{"formula": "amorphous oxide with a metal composition of In:Ga:Zn = 4:1:1", "case": "Ga atom (bonded to 4 O; 3.73 Å from the defect) at interstitial H (charge -1; as H on metal; nearest metals In at 1.8 Å, In at 2.1 Å, Zn at 3.0 Å, In at 3.1 Å and In at 3.4 Å)", "xc": "HSE06 on r2SCAN geometries", "remark": "such values missed their lab check; a learned potential made the glass; usually not the lowest form at this charge", "C_Q(⁷¹Ga) [MHz]": -8.1}
{"formula": "gallium zinc oxide (amorphous, 2 Ga per 1 Zn)", "case": "Ga atom (bonded to 4 O; 3.31 Å from the defect) at an O vacancy (charge 0; the missing O was bonded to 2 Ga and 1 Zn; nearest metals Ga at 1.4 Å, Ga at 1.6 Å, Zn at 2.4 Å, Ga at 3.1 Å and Ga at 3.3 Å)", "xc": "HSE06 on r2SCAN geometries", "remark": "such values missed their lab check; a learned potential made the glass", "C_Q(⁷¹Ga) [MHz]": -16.6}
{"formula": "amorphous oxide with a metal composition of In:Ga:Zn = 2:3:1", "case": "Ga atom (neighbours O at 1.82, 1.85, 1.88 and 1.88 Å; nearest metal Ga at 3.06 Å; 2.41 Å from the defect) at interstitial H (charge +1; as a hydroxyl; nearest metals Ga at 2.4 Å, Ga at 2.6 Å, In at 2.7 Å, Ga at 2.8 Å and Ga at 3.0 Å)", "xc": "LAK on r2SCAN geometries", "remark": "such values missed their lab check; a learned potential made the glass", "C_Q(⁷¹Ga) [MHz]": -14.6, "asymmetry parameter of the nuclear quadrupole interaction": 0.59}
{"formula": "indium gallium oxide (amorphous, 1 In per 5 Ga)", "case": "Ga atom (bonded to 4 O; to 5 O without the defect; 2.59 Å from the defect) at an O vacancy with two H 4.2 and 7.2 Å away (charge +2; as one H on metal and a hydroxyl; the missing O was bonded to 3 Ga; the metals nearest to the vacant site are Ga at 1.9 Å, Ga at 2.2 Å, Ga at 2.3 Å, Ga at 3.0 Å and Ga at 3.0 Å)", "xc": "LAK on r2SCAN geometries", "remark": "such values missed their lab check; a learned potential made the glass", "C_Q(⁷¹Ga) [MHz]": 20.1}
{"formula": "gallium zinc oxide (amorphous, 5 Ga per 1 Zn)", "case": "Ga atom (with a share of the trapped electrons; neighbours O at 1.85, 1.89 and 2.01 Å; nearest metal Ga at 2.41 Å; 2.44 Å from the defect) at interstitial H (charge -1; as a hydroxyl; nearest metals Ga at 2.4 Å, Ga at 2.5 Å, Ga at 2.6 Å, Ga at 3.1 Å and Ga at 3.2 Å)", "xc": "HSE06 on r2SCAN geometries", "remark": "such values missed their lab check; a learned potential made the glass; metals trap two of the electrons; includes a lasting rearrangement of the glass", "C_Q(⁷¹Ga) [MHz]": -33.6, "asymmetry parameter of the nuclear quadrupole interaction": 0.79}
{"formula": "indium gallium oxide (amorphous, 1 In per 2 Ga)", "case": "Ga atom (bonded to 4 O at 1.83 to 1.88 Å), no defects, quench #4", "xc": "r2SCAN with semicore states", "remark": "such values missed their lab check; a learned potential made the glass; the sign means little, as η is near 1", "C_Q(⁷¹Ga) [MHz]": 12.8}
{"formula": "amorphous oxide with a metal composition of In:Ga:Zn = 1:3:2", "case": "Ga atom (neighbours O at 1.85, 1.87, 1.92 and 1.97 Å; H at 1.75 Å; nearest metal Zn at 2.86 Å; 1.75 Å from the defect) at interstitial H (charge -1; as H on metal; nearest metals Ga at 1.8 Å, Zn at 1.8 Å, Zn at 2.8 Å, In at 2.9 Å and Ga at 3.1 Å)", "xc": "HSE06 on r2SCAN geometries", "remark": "such values missed their lab check; a learned potential made the glass; usually not the lowest form at this charge", "C_Q(⁷¹Ga) [MHz]": 7.2, "asymmetry parameter of the nuclear quadrupole interaction": 0.43}
{"formula": "Ga2O3 in the amorphous phase", "case": "Ga atom (bonded to 6 O at 1.92 to 2.16 Å), no defects, quench #5", "xc": "r2SCAN with semicore states", "remark": "such values missed their lab check; a learned potential made the glass", "C_Q(⁷¹Ga) [MHz]": 15.3}